Simulation summary

rev-vdW-DF2 run on C_Co in CoSi(100) (Co/Si-terminated, site depth 0.9 Å), C relaxes off the site finished: signed vertical distance of C above the clean slab's top atoms = -0.05 Å, distance of C from the ideal lattice position = 2.03 Å, minimum C–Si interatomic distance = 1.76 Å, minimum C–Co interatomic distance = 1.97 Å, atoms-in-molecules (AIM) charge of carbon = -1.88 e, maximum host-atom displacement = 0.62 Å
PBEsol run on tetragonal (P42/nmc) HfO2 with Lu on 3.12% of the cation sites and Nb on 3.12% of the cation sites, stress-free, one quasi-random Hf30LuNbO64 cell (remark: the same calculation in r2SCAN+rVV10 missed its lab check) finished: εr^S (static, mean) = 79.9, smallest eigenvalue of the static εr tensor at zero strain change = 18.8, intermediate principal static dielectric constant (strain-clamped) = 105.4, largest principal static dielectric constant at fixed strain = 115.5
CCSD(T)//ωB97X-D3(BJ) run on gaseous SbFCl, name: chlorofluoroantimony (remark: not checked against measurements) finished: IE_v = 8.49 eV, ionization energy (adiabatic) = 8.41 eV, E(neutral) − E(anion) with both at the neutral equilibrium geometry = 1.45 eV
r2SCAN run on amorphous phase of InGaZnO₄ (3 K/ps quench), Ga atom (neighbours O at 1.81, 1.88 and 1.93 Å; H at 1.53 Å; nearest metal Zn at 2.77 Å; 1.53 Å from the defect) at an O vacancy holding two H (charge 0; as two H on metals; the missing O was bonded to 2 In and 1 Zn; nearest metals In at 2.0 Å, In at 2.1 Å, Zn at 2.2 Å, Ga at 2.9 Å and Zn at 3.3 Å) (remark: such values missed their lab check; a learned potential made the glass) finished: ⁷¹Ga quadrupole coupling C_Q (eQV_zz/h) = -32.6 MHz, ηQ = 0.78
PBE0-D3(BJ)//ωB97X-D3(BJ) run on gas-phase dissociative ionization e⁻ + NiCl2(cod) → NiCl2 + cod⁺ + 2 e⁻, cod: 1,5-cyclooctadiene (remark: not checked against measurements) finished: thermochemical threshold Eth(0 K) = 9.60 eV
DD-PBE0 on r2SCAN+rVV10 geometries run on TiO₂ in the rutile structure with Si occupying 1 of the Ti sites in 8 formula units, (101) film clamped to the lattice of SnO2, space group P1 (remark: not checked against measurements) finished: calculated band-gap energy = 3.61 eV
transition-state theory on ωB97M-V//r2SCAN+rVV10 run on amorphous Al2O3 with 7.2 OH per nm², reaction C2H5O* + H* → EtOH at a full inhibitor layer of ethanol (bound by EtOH + OH* → C2H5O* + H2O; 5.4 per nm²), 1.11 nm² cell (remark: r2SCAN+rVV10 missed its lab check on layers' densities and losses; one patch of a glass that a learned potential made; the slab has a lower form) finished: Ea(forward, 250 °C) in the Arrhenius rate law = 0.30 eV, lg(k_forward/s⁻¹) at 250 °C = 10.0, log10(k_−1/s⁻¹) for the reverse step at 250 °C = 10.1, −kB d ln k_des/d(1/T) of the gaseous product at 250 °C = 0.77 eV, log10(k_des/s⁻¹) of the gaseous product at 250 °C = 9.5
PBEsol run on a single Mo adatom on Ti(0001) under 1.5% of biaxial tension (remark: not checked against measurements; a lower route may have been missed; functionals disagree on its spin) finished: Ea for hopping along the fast-diffusion direction = 0.231 eV